Computed values

compound	case	functional	remark	bond length d(N-N) [Å]	largest harmonic vibrational wavenumber with only the defect atoms free to move [cm^-1]	average Bader effective charge of the N in question [e]
an interstitial N2 molecule in amorphous In-Ga-Zn oxide (In:Ga:Zn = 1:4:1)	charge 0, as an N2 molecule, with N bonded to Zn at 2.44 Å, and N bonded to no metal	r2SCAN	a learned potential made the glass	1.095	2374	-0.04